Zr2PdPtCu2In2 (P-4m2); r2SCAN meta-GGA; interband ε2 (3 eV): 13; interband ε2 (5 eV): 14